1. cubic Cr2WTa (Fm-3m): r2SCAN B0 267 GPa
2. tetragonal Pd9Ti2Y (P4/mmm): r2SCAN B0 173 GPa
3. tetragonal Ga4Zn4Mg (I4/mmm): r2SCAN B0 69 GPa
4. hexagonal PdHfAs (P-62m): r2SCAN B0 158 GPa
5. BiSc3(BO3)4 (R32): r2SCAN B0 162 GPa
6. tetragonal Al4InCo5 (P4/mmm): r2SCAN B0 159 GPa
7. monoclinic CaSrSb2As2 (Pm): r2SCAN+rVV10 B0 44 GPa
8. monoclinic La4N2S3 (C2/c): r2SCAN B0 71 GPa